Computed values

## Au3Zn in #187
HSE12s results
bulk modulus B0: 129 GPa